{"compound": "titanium tin niobium oxide (TiSnNbO6)", "space_group": "No. 163", "method": "r2SCAN+U", "V_zz at the Nb nucleus [×10²¹ V/m²]": 4.21, "quadrupole asymmetry parameter for niobium": 0.00, "absolute value of the nuclear quadrupole coupling constant of niobium [MHz]": 32.6, "highest-frequency Nb NQR line [MHz]": 5.43, "V_zz at the O nucleus [×10²¹ V/m²]": 6.89, "quadrupole asymmetry parameter for oxygen": 0.40}
{"compound": "Cs2K2CdAs2", "space_group": "R-3m", "method": "r2SCAN+rVV10", "mean Cs Bader volume [Å3]": 43.2, "mean K Bader volume [Å3]": 27.1, "mean Cd Bader volume [Å3]": 42.8, "mean As Bader volume [Å3]": 51.9}
{"compound": "tin iridium selenide (SnIr2Se5)", "space_group": "No. 10", "method": "r2SCAN+rVV10", "formation energy from the elements [eV/atom]": -0.46}
{"compound": "C22H14O", "space_group": "No. 2", "method": "r2SCAN+rVV10", "closest C–H contact distance [angstrom]": 1.08, "shortest C–C distance [angstrom]": 1.36, "closest C–O contact distance [angstrom]": 1.37}
{"compound": "intermetallic Pd2In", "space_group": "No. 12", "method": "DFT (r2SCAN)", "absorption cross section per particle volume (C_abs/V) for a small sphere immersed in water, 400 to 700 nm [μm²/μm³]": 22, "absorption cross section per particle volume (C_abs/V) for a small sphere immersed in water, 700 to 1350 nm [μm²/μm³]": 4.9}
{"compound": "Bi2NiPtO8", "space_group": "P2/m", "method": "r2SCAN+U", "formation energy from the elements [eV/atom]": -0.96}
{"compound": "C9H8N2", "space_group": "No. 7", "method": "r2SCAN+rVV10", "hole effective mass along the c axis [m0]": 2.7, "m_h* along b [m0]": 17}
{"compound": "LaTiAs", "space_group": "P4/nmm", "method": "DFT (r2SCAN)", "number of electrons outside the atoms per formula unit": 0.03}
{"compound": "Cs3Ru2OCl10", "space_group": "I4/mmm", "system": "99Ru Mössbauer spectrum", "method": "r2SCAN+rVV10", "ruthenium isomer shift referenced to metallic ruthenium [mm/s]": -0.22, "Ru Mössbauer quadrupole coupling constant e²qQ [mm/s]": 0.24, "V_zz at the Ru nucleus [×10²¹ V/m²]": 3.09, "quadrupole asymmetry parameter for ruthenium": 0.00}
{"compound": "NiIr3", "space_group": "Pmmm", "method": "DFT (r2SCAN)", "remark": "metallic, and in good metals electrons carry most of the heat", "Pugh's ratio B/G": 1.80, "longitudinal sound velocity v_L [km s⁻¹]": 5.40, "speed of sound (transverse waves) [km s⁻¹]": 3.05, "Debye sound velocity v_D [km s⁻¹]": 3.39, "Debye temperature [K]": 425, "minimum lattice thermal conductivity [W/mK]": 1.1}
{"compound": "half-Heusler BiRhTi", "method": "hybrid DFT (HSE06)", "computed bandgap energy [eV]": 1.28}
{"compound": "intermetallic TiV4Ga", "space_group": "No. 65", "method": "DFT (r2SCAN)", "elastic constant C44 [GPa]": 78.2, "elastic constant C55 [GPa]": 57.7, "elastic constant C66 [GPa]": 72.6}
{"compound": "AgGaP2S6", "space_group": "Pbca", "method": "r2SCAN+rVV10", "electron effective mass [m0]": 0.63}
{"compound": "Li6CoVC2O14P2", "space_group": "No. 6", "method": "r2SCAN+U", "closest C–O contact distance [angstrom]": 1.28, "closest P–O contact distance [angstrom]": 1.52, "closest Li–O contact distance [angstrom]": 1.87, "closest Co–O contact distance [angstrom]": 2.04, "closest V–O contact distance [angstrom]": 2.06}
{"compound": "La8FeCu2", "space_group": "C2/m", "method": "DFT (r2SCAN)", "closest La–Fe contact distance [angstrom]": 2.69, "closest La–Cu contact distance [angstrom]": 2.91}
{"compound": "bismuth scandium oxide (Bi3ScO7)", "space_group": "No. 20", "method": "DFT (r2SCAN)", "V_zz at the Sc nucleus [×10²¹ V/m²]": 3.09, "quadrupole asymmetry parameter for scandium": 0.81, "absolute value of the nuclear quadrupole coupling constant of scandium [MHz]": 16.4, "highest-frequency Sc NQR line [MHz]": 3.27}